Formula & Space group & Case & Method & Remark & Result \\
\hline
cubic GaZr3C & Pm-3m & - & PET-MAD-S 1.6 (machine-learned potential) & without LO-TO splitting & highest zone-center phonon 605 cm-1 \\
orthorhombic Al3HgZn2Sc6 & Cmmm & - & r2SCAN & - & mean distance from Hg to its 8 nearest neighbours 2.942 Å \\
orthorhombic CuSr2O3 & Immm & ε_[001] = +2%, uniaxial & r2SCAN+rVV10 & - & density of states within about 0.2 eV of the Fermi level 0.119 states/eV per atom; energy relative to the unstrained cell 3.239 meV/atom; uniaxial stress, positive in tension 3.500 GPa \\
monoclinic Zn2PdCa2 & C2/m & - & AM05 & - & theoretical band gap 0.00 eV \\